First-principles data

symmetric Σ7 (321)[-111] tilt grain boundary in RuAl (CsCl structure) decorated with Ti on Al sites, 3.0 solute atoms per nm² / r²SCAN (remark: the solute's site lies off the boundary plane) / d_min(Ti-Ru): 2.54 Å / d_min(Ti-Al): 2.89 Å / Bader charge qB of the Ti impurity: 1.49 e / Δδn (normal expansion, relative to clean GB): 0.06 Å
amorphous InGaO_x (In/Ga = 3/1), In atom (bonded to 6 O; 3.92 Å from the defect) at an O vacancy holding one H (charge +1; as H on metal; the missing O was bonded to 3 In; nearest metals In at 2.2 Å, In at 2.5 Å, In at 2.6 Å, In at 2.8 Å and Ga at 3.0 Å) / LAK on r2SCAN geometries (remark: such values missed their lab check, which had only other elements; a learned potential made the glass) / ¹¹⁵In NQCC (C_Q): 152 MHz
one S atom on free-standing graphene with a four-atom hole (one C and its three neighbours) / r2SCAN+rVV10 (remark: barely checked against measurements) / energy required to remove the atom from its most stable site to the free-atom state: 5.06 eV / deepest-site energy with respect to the adsorbed atom on the undefected layer: -4.49 eV
fluorinated (-111)-oriented slab of monoclinic HfO2 with 18.3 × 10¹⁴ fluorine atoms per cm², reaction Hf(hfac)4* → Hf vacancy + Hf(hfac)4(g) at a top Hf atom (originally bonded to 6 F; already out on the surface, 6.3 Å from its lattice site), in a rebuilt form of the surface, 1.31 nm² cell / HSE06-D3(BJ)//r2SCAN+rVV10 (remark: not checked against measurements; crowded by its periodic images; the surface has many rebuilt forms, and lower ones may exist; the surface is metastable, as it has a lower form) / desorption energy of the volatile etch product: 2.19 eV
amorphous In-Ga-Zn oxide (In:Ga:Zn = 5:1:3), Zn atom (neighbours O at 1.99, 2.07, 2.21 and 2.22 Å; H at 1.67 Å; nearest metal Zn at 3.06 Å; 1.67 Å from the defect) at an O vacancy holding one H (charge -1; as H on metal; the missing O was bonded to 2 In, 1 Ga and 1 Zn; nearest metals Ga at 1.8 Å, In at 2.1 Å, In at 2.2 Å, Zn at 2.2 Å and In at 3.5 Å) / LAK ΔSCF on r2SCAN geometries (remark: not checked against measurements; a learned potential made the glass; it may ionize in a larger cell; metals trap two of the electrons, and in HSE06 such forms are almost never as stable as charge +1; without the cell's charged background, about 0.2 eV higher per unit of positive charge) / XPS chemical shift ΔEb of the Zn 2p level relative to its mean in the defect-free film: -0.33 eV
(111) surface of germanium with every outermost atom terminated by a single hydrogen atom, etch step (*Ge)3Ge(CH3) + H2O(g) → (*Ge)2Ge(CH3)(OH) + *GeH (H2O breaking the Ge-Ge back bond), 1.25 nm² cell / HSE06-D3(BJ)//r2SCAN+rVV10 (remark: its k-points omit Γ, so the gap may be too wide) / computed pre-reaction bandgap of the thin slab with surface states: 1.82 eV / highest occupied level of the slab relative to the vacuum level before reaction: -4.74 eV / vacuum-referenced lowest unoccupied eigenvalue of the slab prior to the step: -2.92 eV / computed thin-slab bandgap (transition state, surface states included): 1.74 eV / computed band gap of the thin slab with adsorbed products, including surface states: 1.88 eV
amorphous GaZnO_x (Ga/Zn = 1/1), O atom (neighbours Ga at 1.85 Å (which has 4 O), Ga at 1.85 Å (4 O), Zn at 2.21 Å (4 O), Zn at 2.36 Å (5 O)), defect-free, quenched sample 4, 1 eV broadening, energy scale calibrated to ZnO's measured peak / r2SCAN with half a core hole (remark: such values missed their lab check; a learned potential made the glass) / E_onset (O K-edge, σ = 0.25 Mb): 532.38 eV / O K-edge XAS centroid (528–548 eV): 539.10 eV / oxygen K-edge absorption peak energy (1st of 4 peaks): 535.2 eV / absorption peak position E_peak at the O K edge (peak 2 of 4): 538.5 eV / energy of the 3rd of 4 peaks in the O K-edge XAS spectrum: 540.6 eV / position of the 4th of 4 absorption peaks at the O K edge: 544.4 eV
a Si vacancy near the interface of SiO2 on relaxed Si0.25Ge0.75(001), 1.0 Å into the Si0.25Ge0.75 from interface 1, at a site bonded to 1 Ge + 1 O + 2 Si / HSE (remark: one site in one model; a nearby site is lower; a lower state of another sort isn't counted; includes a wider rearrangement of the stack; its rebonding leaves an atom further out short of a bond; not converged with the cell's size; this method missed its lab check) / U_eff = E(q+1) + E(q−1) − 2E(q) at q = -1: 0.39 eV
bare InP(110), O atom (bonded to H and C; donating an H bond to O) of intact adsorbed hexafluoroacetylacetone (enol), coverage 0.68 per nm² / HSE06 ΔSCF on r2SCAN+rVV10 geometries (remark: its lab check passed, but had no case like this) / O 1s binding energy (referenced to the vacuum level of the adsorbate-free surface, calibrated to one measured line): 537.16 eV
N2O* → NO* + N* on Ru(0001) at a precoverage of 1.3 COD per nm², 1.59 nm² cell, cod: 1,5-cyclooctadiene / rev-vdW-DF2 (remark: this method missed its lab check on clean surfaces' barriers; the clean surface's value is doubtful; the clean surface's cell may differ in width) / difference in gas-referenced transition-state energy between the covered and clean surfaces (covered − clean): -0.14 eV
wurtzite GaN (P63mc, no. 186), F–Cd complex (FN–CdGa), charge +1, atom: N with 3 Ga at 1.89 to 1.92 Å and 1 Cd at 2.13 Å, 2.1 Å from the defect / r²SCAN / ground-state Bader charge of N: -1.57 e / N Bader charge variation ΔQ with respect to the perfect lattice: 0.04 e
single Cl atom on free-standing monolayer 1H-MoS2 with two S vacancies, one per face, as close together as possible / rev-vdW-DF2 on r2SCAN+rVV10 geometries (remark: r2SCAN+rVV10 missed the one such barrier measured; bonds of the sheet break open; partly strain, at r2SCAN+rVV10's lattice constant) / barrier height for translocation through the sheet starting from where it lands: 3.27 eV / transition-state energy for permeation relative to the free atom: -0.40 eV / saddle-point energy for passage through the sheet, referenced to ½ Cl2: 1.02 eV / saddle-point energy for passage through the sheet, relative to the pristine-sheet adatom: 0.59 eV